Simulation summary

Hf₀.₅Zr₀.₅O₂-on-SiO₂ dielectric stack on the (001) surface of silicon, Si atom (bonded to 3 O at 1.62 to 1.65 Å and 1 Si at 2.42 Å; 1.6 Å from the defect's centre; 2.6 Å into the amorphous SiO2 from the Si/SiO2 interface at the channel's lower face) at an O vacancy (charge 0; 2.3 Å into the amorphous SiO2 from the SiO2/Hf0.5Zr0.5O2 interface nearest the channel's lower face) in a stack
functional: HSE06
remark: one small model of the interface; includes a wider rearrangement of the stack
ground-state intrinsic atomic orbital charge q_IAO of Si: 1.36 e

Al₂O₃ on (0001)-oriented SiC (4H polytype), Si atom (bonded to 4 C at 1.87 to 1.94 Å; 3.0 Å from the defect's centre; 3.4 Å into the 4H-SiC from the interface at the Si face (0001) of 4H-SiC) at interstitial H (charge +1; 4.6 Å into the 4H-SiC from the interface at the Si face (0001) of 4H-SiC) in a stack
functional: HSE06
remark: one small model of the interface
ground-state intrinsic atomic orbital charge q_IAO of Si: 1.09 e

SiO₂ on (112̄0)-oriented SiC (4H polytype), Si atom (bonded to 2 O at 1.62 to 1.84 Å and 2 C at 1.85 to 1.87 Å; 1.9 Å from the defect's centre; 0.7 Å into the 4H-SiC from the interface) at a C vacancy (charge +2; 0.8 Å into the 4H-SiC from the interface) in a stack
functional: HSE06
remark: one small model of the interface; atoms move off their sites
ground-state intrinsic atomic orbital charge q_IAO of Si: 1.43 e

lanthanum-doped HfO₂/SiO₂ on (001) silicon, Si atom (bonded to 1 P at 2.33 Å and 3 Si at 2.35 to 2.37 Å; bonded to the added P; 1.8 Å into the Si from the Si/SiO2 interface at the channel's lower face) at a Si dangling bond (backed by two Si and one O) with P in place of the Si (charge 0; 0.3 Å into the Si from the Si/SiO2 interface at the channel's lower face) in a stack
functional: HSE06
remark: one small model of the interface
ground-state intrinsic atomic orbital charge q_IAO of Si: -0.04 e